compound	symmetry	method	R at λ = 450 nm [%]	R at λ = 550 nm [%]	R at λ = 633 nm [%]	R at λ = 650 nm [%]
MgPt2	C2/m	r²SCAN	56	56	58	59
orthorhombic AgO8ScTe2	Cmmm	r²SCAN	14	14	16	16
InF	P4/nmm	r2SCAN+rVV10	45	46	36	35
tetragonal Ge2NdPd2	I4/mmm	r²SCAN	37	41	51	53